First-principles data

| Crystal | Symmetry | System | Theory | Remark | Result |
|---|---|---|---|---|---|
| Pb₄Sb₂S₅Te₂ | R-3m | ε_[1-100] = -2.4%, uniaxial | LDA | - | calculated band gap 0.16 eV |
| Ta₂MoVC₄ | R-3m | - | PET-OMAD-S (machine-learned potential) | - | ΔEf -0.44 eV atom⁻¹ |
| HfNb₂N₃ | P4/mmm | - | SCAN | - | DOS within ~0.4 eV of EF 0.439 states/eV per atom |
| VSnSe₄ | - | isolated sheet, biaxial strain ε∥ = +1.6% | PBEsol | - | DOS within ~0.2 eV of EF 0.464 states/eV per atom; strain-induced change in total energy 4.137 meV/atom; mean normal membrane stress (tension positive) 1.167 N/m |
| In8Te2Se3S3 | Pm | +1.5% biaxial strain in the (001) plane | HSE06@PBE | - | calculated band gap 0.77 eV |
| Pb3SnTi2O9 | P4mm | -1.5% biaxial strain in the (001) plane | PBEsol | - | volume per atom 13.1 A^3/atom |
| HfMoN2 | P4/mmm | on the lattice of TiMoN2 | PBE | - | average distance from each atom to its closest neighbor 2.143 Å; avg. NN distance at the Hf site (6 neighbors) 2.147 Å |
| CaF2-type cobalt disilicide | - | ε_[111] = +0.5%, uniaxial | GFN1-xTB (tight binding) | without LO-TO splitting | highest optical phonon frequency at Γ 336 cm-1 |
| Ni₂AsSb | P-6m2 | ε_[11-20] = +1.5%, uniaxial | r2SCAN | - | DOS within ~0.2 eV of EF 0.475 states/eV per atom; mean Fermi velocity ⟨vF⟩ 6.156 10⁵ m/s; strain-induced change in total energy 1.542 meV/atom; longitudinal stress in uniaxial tension (+) or compression (−) 2.000 GPa |
| Rb₂PbZnBr₆ | P4/mmm | at 1.5 GPa | PBE | - | volume per atom 34.7 A^3/atom |
| black orthorhombic cesium lead iodide | - | - | PBE0@PBE | - | calculated minimum direct band gap 3.976 eV |
| Ca2MgPdZn | Imm2 | - | PET-OMat-S (machine-learned potential) | - | volume per atom 24.3 A^3/atom |